DFT results

According to a search for surface states (r2SCAN+rVV10), tetragonal ordered Ga0.5Al0.5Sb (P-4m2) (remark: may differ on a face or cut of like energy) has a calculated extent of unoccupied surface states into the band gap of 0.02 eV, a calculated intrusion of filled surface bands into the bulk gap of 0.00 eV and a calculated total in-gap energy width of surface states of 0.02 eV.
At the r2SCAN+rVV10 level, diopside (calcium magnesium metasilicate) shows an enthalpy of formation of -3.25 eV atom⁻¹. Experiment gives it a formation enthalpy of -765.4 kcal/mol (diopside, 298 K).
According to DFT (r2SCAN), orthorhombic CoTiB3 (010) (Cmcm) (without spin polarization) has a workfunction of 5.01 eV.
At the DFT (PBEsol) level, KYZrO4 (P-421m) shows a calculated minimum direct energy gap of 3.47 eV.
According to DFT (r2SCAN), a neutral N vacancy defect in monoclinic TiHf17O19N11 (Cm) has a vacancy-induced Δμ_tot of 1 μ_B.
According to DFT (r2SCAN), a neutral Ga vacancy in Ta6RhGa (Pm-3) has a vacancy-induced Δμ_tot of 0.00 μ_B.
At the B3LYP level, triclinic GaBi5Si6O21 (P1) shows a V/N of 14.0 Å³ per atom.
According to DFT (r2SCAN), hexagonal Hf3N4 (hafnium(IV) nitride) (P6_3/m) has an enthalpy of formation of -1.75 eV atom⁻¹.